Crystal & Space group & Case & Method & Result \\
\hline
Cs2HgGeTe4 & I-42m & - & HSEsol & heat of formation -0.64 eV atom⁻¹ \\
Y$_3$SnSe$_2$ & C2/c & - & HSE06 with spin-orbit coupling & SOC-induced band gap narrowing (HSE06) 0.00 eV \\
Sr$_2$CeNb$_2$N$_6$ & I4/mmm & - & r2SCAN & cell volume per atom 14.9 Å³/atom \\
Mn$_3$Ru$_{13}$ & Amm2 & - & r2SCAN & heat of formation 0.06 eV atom⁻¹ \\
CuHg$_2$InSe$_4$ & I$\bar{4}$2m & - & HSE06 & heat of formation -0.45 eV atom⁻¹ \\
Bi$_3$AuSe$_2$ & P$\bar{3}$m1 & - & r2SCAN & density ρ 9.51 g cm⁻³; signed distance to the hull of all other phases (positive above) 49 meV/atom; cohesive energy 2.75 eV atom⁻¹; density of states at the Fermi energy 0.40 per eV per atom \\
ordered ZnTe$_{0.125}$Se$_{0.875}$ & F$\bar{4}$3m & - & the study of doping limits (r2SCAN, against HSE06's band edges) & n-type pinning energy below the CBM -0.19 eV; E$_F$ − E$_V$ at the p-type doping limit -0.32 eV \\
ordered Sn$_{0.5}$Ge$_{0.5}$Te & Pm & start: HSE06 & G₀W₀@HSE06 & lowest direct QP gap from one-shot GW starting from HSE06 0.33 eV; difference between the lowest direct and fundamental band gaps (E$_{dir}$ − E$_g$) from G₀W₀ on top of HSE06 0.00 eV \\